Simulation summary

Formula; Space group; Method; Net magnetic moment [μB/atom]
K3RhO3; P-1; DFT (r2SCAN); 0.00
monoclinic Cs2CuF8; No. 12; DFT (r2SCAN); 0.09
rhombohedral Li2SrVCl6; No. 146; r²SCAN+U; 0.30
trigonal Tl3BiNp2O9; No. 164; r²SCAN+U; 0.00
monoclinic Fe2Ni3Ir5; No. 12; DFT (r2SCAN); 0.00
Ce2SI2; R-3m; r²SCAN+rVV10; 0.00
monoclinic ZnCoP2O7; No. 5; r²SCAN+U; 0.00
hexagonal La5B3O13; No. 176; DFT (r2SCAN); 0.10
Ca2FeAgN; P4/mmm; DFT (r2SCAN); 0.00
rhombohedral RbNa2CeF6; No. 146; r²SCAN+U; 0.10
Ba4RhO6; I4/mmm; DFT (r2SCAN); 0.10
tetragonal Nb4CrSi3; No. 140; DFT (r2SCAN); 0.00
triclinic MnN; No. 2; DFT (r2SCAN); 0.00
monoclinic Ca2ScIrO6; No. 14; DFT (r2SCAN); 0.20
tetragonal Sr2Ni3IrSb4; No. 115; DFT (r2SCAN); 0.01
cubic Fr2LiPuBr6; No. 225; r²SCAN+U; 0.50